tetragonal Al2CoIr2MnZr2 (space group P-4m2) by PBEsol (remark: doubtful) → net magnetic moment 0.00 μB per atom